{"formula": "moissanite-6H (silicon carbide)", "case": "shear strain of +5.4% between the [11-20] and [1-100] directions", "xc": "r2SCAN", "theoretical direct band gap [eV]": 3.357, "measured": "unstrained SiC (3C, F-43m): smallest direct gap = 5.8 eV (X5v-X1c critical point transition, assigned with band calculation, reflectivity)"}
{"formula": "Ga4AlBAs6", "sg": "P3m1", "case": "-1% biaxial strain in the (11-20) plane", "xc": "r2SCAN0", "theoretical direct band gap [eV]": 1.484}
{"formula": "Ca2ScAsO6", "sg": "Fm-3m, no. 225", "xc": "r2SCAN", "theoretical direct band gap [eV]": 4.404}
{"formula": "RbKBrI", "sg": "P4/mmm, no. 123", "case": "(110) in-plane biaxial strain of +1.6%, no out-of-plane cell relaxation", "xc": "PBE0@PBE", "theoretical direct band gap [eV]": 5.809}
{"formula": "MgB2S4", "sg": "I4/m, no. 87", "xc": "TASK", "theoretical direct band gap [eV]": 3.339}
{"formula": "CsGeI2Br", "sg": "Pmmm, no. 47", "xc": "PBEsol+D3(BJ)", "theoretical direct band gap [eV]": 1.573}
{"formula": "Ru3OsTe4Se4", "sg": "C2/m, no. 12", "xc": "HSE12s", "theoretical direct band gap [eV]": 0.862}
{"formula": "AuInGeSe2S2", "sg": "C2, no. 5", "case": "uniaxially strained by +0.8% along [100]", "xc": "HSE06", "theoretical direct band gap [eV]": 1.782, "strain energy E_s [meV/atom]": 0.293, "longitudinal stress in uniaxial tension (+) or compression (−) [GPa]": 0.568}
{"formula": "β-acetonitrile (C2H3N)", "sg": "Cmc21, no. 36", "case": "at a pressure of 1 GPa", "xc": "GW (G₀W₀@PBEsol)", "theoretical direct band gap [eV]": 10.36}
{"formula": "Mg2Zn3S5", "sg": "Imm2, no. 44", "case": "uniaxially strained by +0.5% along [010]", "xc": "HSE06", "theoretical direct band gap [eV]": 3.660, "strain energy E_s [meV/atom]": 0.072, "longitudinal stress in uniaxial tension (+) or compression (−) [GPa]": 0.381}
{"formula": "AuHg2AlS4", "sg": "I-42m, no. 121", "case": "at the lattice parameters of AgHg2AlS4", "xc": "M06-SX", "theoretical direct band gap [eV]": 1.168}
{"formula": "C6H10S2", "sg": "P21/c, no. 14", "case": "+1.5% isotropic strain within the (001) plane", "xc": "HSE06+D3", "theoretical direct band gap [eV]": 4.805, "hole eff. mass (directional harmonic avg.) [m_e]": 1.587}
{"formula": "Na2CdZnF6", "sg": "Fm-3m, no. 225", "xc": "MN12-SX", "theoretical direct band gap [eV]": 4.566}
{"formula": "C34H20F4O2", "sg": "P-1", "xc": "HISS", "theoretical direct band gap [eV]": 1.821}
{"formula": "C12H16ZnN2S8", "sg": "C2/m, no. 12", "xc": "HSE06+D3(BJ)", "theoretical direct band gap [eV]": 2.146}
{"formula": "C29H23OP", "sg": "Cc, no. 9", "case": "at a pressure of 1 GPa", "xc": "r2SCAN+D3(BJ)", "remark": "doubtful: the cell isn't fully relaxed", "theoretical direct band gap [eV]": 3.714}
{"formula": "KLiNb2S6", "sg": "R3", "xc": "AK13", "theoretical direct band gap [eV]": 1.650}
{"formula": "MgCdZn4S2Se4", "sg": "P1", "xc": "HSE06", "theoretical direct band gap [eV]": 2.563}
{"formula": "PbTi3O7", "sg": "P21/m, no. 11", "case": "uniaxially strained by -3% along [010]", "xc": "B1WC", "theoretical direct band gap [eV]": 3.522}
{"formula": "carbon tetrafluoride", "sg": "Cmc21, no. 36", "case": "at a pressure of 1 GPa", "xc": "PBEsol+D3(BJ)", "theoretical direct band gap [eV]": 9.515}
{"formula": "rock-salt cesium fluoride", "xc": "AM05", "theoretical direct band gap [eV]": 5.764}
{"formula": "C6H9N3S2", "sg": "P21, no. 4", "case": "-1.5% isotropic strain within the (001) plane", "xc": "OFR2", "theoretical direct band gap [eV]": 1.791}
{"formula": "Ba4CaO5", "sg": "I4/m, no. 87", "xc": "r2SCAN", "theoretical direct band gap [eV]": 2.572}
{"formula": "Mg2SO4", "sg": "P2/c, no. 13", "xc": "LDA+U", "theoretical direct band gap [eV]": 1.459}
{"formula": "Sr2HfSnO6", "sg": "P4/mmm, no. 123", "xc": "HSE06", "theoretical direct band gap [eV]": 4.835}
{"formula": "Cd4SiGe3N8", "sg": "P-4, no. 81", "xc": "vdW-DF-cx", "theoretical direct band gap [eV]": 1.342}
{"formula": "Ga4Al3PAs6", "sg": "R3m, no. 160", "xc": "HSE06", "theoretical direct band gap [eV]": 1.821}
{"formula": "tristrontium dibismuthide", "sg": "P-3m1, no. 164", "xc": "LDA", "remark": "doubtful: the gap is so narrow that the bands may be crossed or inverted", "theoretical direct band gap [eV]": 0.130}
{"formula": "CsInSe", "sg": "P4/nmm, no. 129", "xc": "HSE06", "theoretical direct band gap [eV]": 1.038, "median energy of optical transitions [eV]": 4.067}
{"formula": "Sc3Ga2Al3N8", "sg": "Cmm2, no. 35", "xc": "PBEsol", "theoretical direct band gap [eV]": 2.595}
{"formula": "red lead", "sg": "Pbam, no. 55", "case": "at a pressure of 6 GPa", "xc": "HSE06", "theoretical direct band gap [eV]": 2.014, "hole eff. mass (directional harmonic avg.) [m_e]": 0.347}
{"formula": "alpha-Ga2O3", "sg": "R-3c", "case": "+2.4% biaxial strain in the (10-10) plane, other dimensions held", "xc": "AK13", "theoretical direct band gap [eV]": 3.455, "measured": "unstrained Ga2O3 (α (corundum), R-3c): smallest direct gap = 5.3 eV"}